{"formula": "bare TiN(100) surface", "case": "reaction MoCl5 → MoCl4* + Cl* at a full inhibitor layer of pentanenitrile (bound by BuCN → C5H8N* + ½ H2; 2.8 per nm²), less one molecule per cell,, in-plane cell area 1.78 nm²", "xc": "optB88-vdW//r²SCAN+rVV10", "remark": "not checked against measurements; an unconfirmed saddle; its electronic state is in doubt", "TS energy relative to separated reactants [eV]": -4.65, "transition-state energy relative to the adsorbed state [eV]": 0.38, "shift of the transition-state energy by the inhibitor, inhibited less uninhibited surface, each at its best site [eV]": 0.42}
{"formula": "OH-terminated monoclinic HfO2(-111) (2.3 terminal and 2.3 bridging OH nm⁻²)", "case": "reaction O-H* + MoCl5 → O-MoCl4* + HCl at a full inhibitor layer of (dimethylamino)trimethylsilane (bound by SiMe3(NMe2) + H* → SiC3H9* + C2H7N; 3.1 per nm²), less one molecule per cell,, in-plane cell area 1.31 nm²", "xc": "optB88-vdW//r²SCAN+rVV10", "remark": "not checked against measurements; from a constrained structure, not a true saddle; the reference layer relaxed to a lower form", "TS energy relative to separated reactants [eV]": -0.76, "transition-state energy relative to the adsorbed state [eV]": 0.45, "shift of the transition-state energy by the inhibitor, inhibited less uninhibited surface, each at its best site [eV]": 0.90}
{"formula": "clean Cu(111) surface", "case": "reaction [C6H6N]* + CoCp(CO)2 → C5H5* + [C6H6N]Co(CO)2 (CoCp(CO)2 = dicarbonyl(cyclopentadienyl)cobalt) at a full inhibitor layer of aniline (bound by aniline → C6H6N* + ½ H2; 5.4 per nm²), less one molecule per cell,, in-plane cell area 1.48 nm²", "xc": "r²SCAN+rVV10", "remark": "not checked against measurements; a higher saddle may lie on the way; a lower path may exist; an inhibitor lifts off the surface, over an unknown barrier; from a constrained structure, not a true saddle", "TS energy relative to separated reactants [eV]": 1.98, "transition-state energy relative to the adsorbed state [eV]": 2.44}
{"formula": "O-precovered Ru(0001) (θ = 0.25 ML, hcp hollows, 2×2 structure)", "case": "reaction HfCp(NMe2)3 → C11H22HfN3* + H* (by C-H scission, on the surface's metal atoms; HfCp(NMe2)3 = (cyclopentadienyl)tris(dimethylamido)hafnium), in-plane cell area 1.01 nm²", "xc": "r²SCAN+rVV10", "remark": "this method missed its lab check on barriers; crowded by its periodic images", "TS energy relative to separated reactants [eV]": -2.08}
{"formula": "bare W(110)", "case": "reaction AlEt3 → C6H14Al* + H* (by C-H scission; AlEt3 = triethylaluminium) at a full inhibitor layer of aniline (bound by aniline → C6H6N* + ½ H2; 2.7 per nm²), 1.48 nm² cell", "xc": "optB88-vdW//r²SCAN+rVV10", "remark": "not checked against measurements; an unconfirmed saddle; the inhibitors move aside, over an unknown barrier", "TS energy relative to separated reactants [eV]": 0.36, "transition-state energy relative to the adsorbed state [eV]": 1.73, "shift of the transition-state energy by the inhibitor, inhibited less uninhibited surface, each at its best site [eV]": 2.10}